PBEsol gives Ta3TiRu2Rh2Co4Al4 (Fmm2) a mass density of 10.29 g/cm3, a ⟨dNN⟩ of 2.590 Å, a length of lattice vector a of 8.463 Å, a lattice parameter b of 8.464 Å, a lattice parameter c of 12.09 Å and a mean Ti–neighbor distance (8 nearest neighbors) of 2.590 Å.

HSE06 gives La2CoNiO5 (P-1) a mass density of 6.818 g/cm3, a ⟨dNN⟩ of 1.994 Å, a length of lattice vector a of 5.563 Å, a lattice parameter b of 5.574 Å, a lattice parameter c of 7.513 Å and a mean Ni–neighbor distance (4 nearest neighbors) of 1.949 Å.

HSE06 gives Mg3Al2SiO8 (Cm) a mass density of 3.393 g/cm3, a ⟨dNN⟩ of 1.839 Å, a length of lattice vector a of 16.62 Å, a lattice parameter b of 3.012 Å, a lattice parameter c of 5.558 Å and a cell angle beta (conventional cell) of 95.32 deg.

r2SCAN predicts that Sr4CdInAg8Ga6 (I-42m) has a mass density of 6.819 g/cm3, a ⟨dNN⟩ of 2.803 Å, a length of lattice vector a of 6.377 Å, a lattice parameter c of 22.26 Å, a mean In–neighbor distance (4 nearest neighbors) of 2.773 Å and a mean Cd–neighbor distance (4 nearest neighbors) of 2.778 Å.

r²SCAN+D3(BJ) gives AlGaTe2 (Cm) a mass density of 4.733 g/cm3, a ⟨dNN⟩ of 2.558 Å, a length of lattice vector a of 7.085 Å, a lattice parameter b of 12.27 Å, a lattice parameter c of 8.841 Å and a cell angle beta (conventional cell) of 105.5 deg.

PBEsol predicts that Mn4CoTe6 (R-3) has a mass density of 7.790 g/cm3, a ⟨dNN⟩ of 2.608 Å, a length of lattice vector a of 6.839 Å, a lattice parameter c of 16.49 Å, a mean Co–neighbor distance (7 nearest neighbors) of 2.632 Å and a mean Mn–neighbor distance (7 nearest neighbors) of 2.669 Å.

PBEsol gives FeCo3Pt4Ni6 (Pm) a mass density of 13.33 g/cm3, a ⟨dNN⟩ of 2.488 Å, a length of lattice vector a of 4.510 Å, a lattice parameter b of 2.614 Å, a lattice parameter c of 14.50 Å and a cell angle beta (conventional cell) of 96.08 deg.

PBEsol gives La2MnReIn10 (I4/mmm) a mass density of 8.210 g/cm3, a ⟨dNN⟩ of 2.917 Å, a length of lattice vector a of 6.677 Å, a lattice parameter c of 15.13 Å, a mean Mn–neighbor distance (8 nearest neighbors) of 2.801 Å and a mean Re–neighbor distance (8 nearest neighbors) of 2.765 Å.

PBEsol predicts that Mg2Co4AsP3 (Amm2) has a mass density of 5.773 g/cm3, a ⟨dNN⟩ of 2.326 Å, a length of lattice vector a of 5.365 Å, a lattice parameter b of 5.325 Å, a lattice parameter c of 9.107 Å and a mean P–neighbor distance (5 nearest neighbors) of 2.199 Å.

r2SCAN gives Mg2La3Cd (Amm2) a mass density of 5.420 g/cm3, a ⟨dNN⟩ of 3.265 Å, a length of lattice vector a of 5.028 Å, a lattice parameter b of 5.049 Å, a lattice parameter c of 13.94 Å and a mean La–neighbor distance (14 nearest neighbors) of 3.676 Å.

HSE06 predicts that CdHgZn2S3Se (Cm) has a mass density of 5.458 g/cm3, a ⟨dNN⟩ of 2.418 Å, a length of lattice vector a of 14.98 Å, a lattice parameter b of 4.041 Å, a lattice parameter c of 7.031 Å and a cell angle beta (conventional cell) of 117.8 deg.

r2SCAN gives B4AlSb2PAs2 (Imm2) a mass density of 4.901 g/cm3, a ⟨dNN⟩ of 2.127 Å, a length of lattice vector a of 3.614 Å, a lattice parameter b of 17.98 Å, a lattice parameter c of 5.157 Å and a mean P–neighbor distance (2 nearest neighbors) of 2.013 Å.

PBEsol predicts that U4N4ICl3 (I4mm) has a mass density of 8.532 g/cm3, a ⟨dNN⟩ of 2.515 Å, a length of lattice vector a of 5.317 Å, a lattice parameter c of 17.09 Å, a mean Cl–neighbor distance (13 nearest neighbors) of 3.401 Å and a mean I–neighbor distance (13 nearest neighbors) of 3.602 Å.

r2SCAN predicts that KMg3ZnBi3 (R3m) has a mass density of 5.356 g/cm3, a ⟨dNN⟩ of 2.920 Å, a length of lattice vector a of 4.793 Å, a lattice parameter c of 37.60 Å, a mean Mg–neighbor distance (4 nearest neighbors) of 2.949 Å and a mean Zn–neighbor distance (4 nearest neighbors) of 2.929 Å.

rev-vdW-DF2 predicts that Se3S (P1) has a mass density of 4.079 g/cm3, a ⟨dNN⟩ of 2.223 Å, a mean Se–neighbor distance (2 nearest neighbors) of 2.361 Å and a mean S–neighbor distance (2 nearest neighbors) of 2.266 Å.

PBEsol gives Bi6Sb3AsSe4 (P1) a mass density of 7.864 g/cm3, a ⟨dNN⟩ of 2.857 Å, a length of lattice vector a of 7.573 Å, a lattice parameter b of 8.404 Å, a lattice parameter c of 8.417 Å and a mean Sb–neighbor distance (5 nearest neighbors) of 3.085 Å.

HSE06 gives Pb2Ca2SbBiS (I4mm) a mass density of 6.290 g/cm3, a ⟨dNN⟩ of 2.854 Å, a length of lattice vector a of 5.098 Å, a lattice parameter c of 17.42 Å and a mean Pb NN distance of 2.954 Å.

HSE06 gives CsRbAg6Te4 (C2/m) a mass density of 4.779 g/cm3, a ⟨dNN⟩ of 2.873 Å, a length of lattice vector a of 18.04 Å, a lattice parameter b of 6.153 Å, a lattice parameter c of 10.66 Å and a cell angle beta (conventional cell) of 126.1 deg.

r2SCAN predicts that V2Ni10AsP (I4/mmm) has a mass density of 8.087 g/cm3, a ⟨dNN⟩ of 2.327 Å, a length of lattice vector a of 5.074 Å, a lattice parameter c of 12.68 Å, a mean As–neighbor distance (8 nearest neighbors) of 2.306 Å and a mean P–neighbor distance (8 nearest neighbors) of 2.246 Å.

r2SCAN predicts that AuGaTe2 (I-42d) has a mass density of 7.214 g/cm3, a ⟨dNN⟩ of 2.675 Å, a length of lattice vector a of 6.256 Å, a lattice parameter c of 12.28 Å and a mean Ga–neighbor distance (4 nearest neighbors) of 2.658 Å.

HSE06 predicts that ScGa3N4 (P-43m) has a mass density of 5.308 g/cm3, a ⟨dNN⟩ of 1.979 Å, a mean Sc–neighbor distance (4 nearest neighbors) of 2.062 Å and a mean Ga–neighbor distance (4 nearest neighbors) of 1.967 Å.

r2SCAN predicts that Sc5SiSe3S (Cm) has a mass density of 4.350 g/cm3, a ⟨dNN⟩ of 2.641 Å, a length of lattice vector a of 12.12 Å, a lattice parameter b of 5.409 Å, a lattice parameter c of 8.566 Å and a cell angle beta (conventional cell) of 134.8 deg.

HSE06 gives Ba2HgO3 (C2/c) a mass density of 7.386 g/cm3, a ⟨dNN⟩ of 2.329 Å, a length of lattice vector a of 6.267 Å, a lattice parameter b of 11.81 Å, a lattice parameter c of 12.75 Å and a cell angle beta (conventional cell) of 94.18 deg.

r2SCAN gives InGa (Cmmm) a mass density of 6.905 g/cm3, a ⟨dNN⟩ of 3.037 Å, a mean In–neighbor distance (12 nearest neighbors) of 3.162 Å and a mean Ga–neighbor distance (12 nearest neighbors) of 3.162 Å.

r2SCAN predicts that Pt2SeS (P4/mmm) has a mass density of 12.24 g/cm3, a ⟨dNN⟩ of 2.570 Å, a mean S–neighbor distance (6 nearest neighbors) of 2.571 Å and a mean Se–neighbor distance (6 nearest neighbors) of 2.571 Å.

r2SCAN gives Zr6Al2InN3 (Cmcm) a mass density of 6.256 g/cm3, a ⟨dNN⟩ of 2.452 Å, a length of lattice vector a of 9.771 Å, a lattice parameter b of 5.641 Å, a lattice parameter c of 14.60 Å and a mean In–neighbor distance (12 nearest neighbors) of 3.149 Å.

r2SCAN predicts that Nb2CoRuAl (C2/c) has a mass density of 8.078 g/cm3, a ⟨dNN⟩ of 2.429 Å, a length of lattice vector a of 8.341 Å, a lattice parameter b of 5.204 Å, a lattice parameter c of 8.130 Å and a cell angle beta (conventional cell) of 119.7 deg.

r2SCAN gives Zr4Ti2NbBi (Amm2) a mass density of 7.459 g/cm3, a ⟨dNN⟩ of 2.917 Å, a length of lattice vector a of 4.792 Å, a lattice parameter b of 6.915 Å, a lattice parameter c of 10.25 Å and a mean Ti–neighbor distance (10 nearest neighbors) of 3.030 Å.

r2SCAN predicts that Cd4Sn3GeAs8 (C2) has a mass density of 5.546 g/cm3, a ⟨dNN⟩ of 2.574 Å, a length of lattice vector a of 8.641 Å, a lattice parameter b of 11.84 Å, a lattice parameter c of 8.649 Å and a cell angle beta (conventional cell) of 90.00 deg.

r2SCAN gives Co6Ga4SnGe3 (C2) a mass density of 8.610 g/cm3, a ⟨dNN⟩ of 2.395 Å, a length of lattice vector a of 5.676 Å, a lattice parameter b of 11.61 Å, a lattice parameter c of 5.673 Å and a cell angle beta (conventional cell) of 90.36 deg.

PBEsol gives Mg3SnSe4 (I-42m) a mass density of 3.675 g/cm3, a ⟨dNN⟩ of 2.614 Å, a length of lattice vector a of 6.147 Å, a lattice parameter c of 12.14 Å and a mean Mg–neighbor distance (4 nearest neighbors) of 2.584 Å.

r2SCAN predicts that Na3LiMn2Br4Cl4 (Pm) has a mass density of 3.035 g/cm3, a ⟨dNN⟩ of 2.651 Å, a length of lattice vector a of 8.065 Å, a lattice parameter b of 3.873 Å, a lattice parameter c of 11.35 Å and a cell angle beta (conventional cell) of 92.90 deg.